First-principles data

| Formula | Space group | Method | Formation energy per atom [eV per atom] |
|---|---|---|---|
| trigonal LaInGe<sub>2</sub> | P-3m1 | MACE-MPA-0 (machine-learned potential) | -0.49 |
| orthorhombic LuWO<sub>4</sub> | Cmmm | DFT-PBEsol | -2.65 |